PBEsol on HSE06 geometries run on wurtzite GaN, Mn_Ga-Al_Ga pair, charge +1, spin 3/2, about C1 symmetry, nucleus: Ga with 4 N at 1.93 to 2.00 Å, 3.21 Å from the atom with the most spin finished: ⁶⁹Ga quadrupole coupling constant = 15.8 MHz, local spin population from Voronoi analysis = 0.012 electrons
transition-state theory on r2SCAN+rVV10 run on hexagonal La2O3(0001) hydroxylated to 10.0 OH/nm², reaction O-TiCl3* + H2O → O-TiCl2(OH)* + HCl (co-reactant's ligand exchange; following O-H* + TiCl4 → O-TiCl3* + HCl; the grafted Ti is bonded to one O and two OH of the surface), surface supercell of 1.20 nm² (remark: this method missed its lab check on barriers; the barrier may be largely the molecule's release from another site; the products lie above the transition state) finished: base-10 logarithm of the per-site rate (s⁻¹, per free site) of barrier crossing from the gas at 1 Torr and 200 °C = 3.6, base-10 logarithm of the per-site rate (s⁻¹, per free site) of barrier crossing from the gas at 1 Torr and 300 °C = 3.5, base-10 logarithm of the per-site rate (s⁻¹, per free site) of barrier crossing from the gas at 1 Torr and 400 °C = 3.5, log10(k/s⁻¹) from the adsorbed state at 100 °C = 2.0, log10(k/s⁻¹) from the adsorbed state at 200 °C = 4.5, log10(k/s⁻¹) from the adsorbed state at 300 °C = 6.2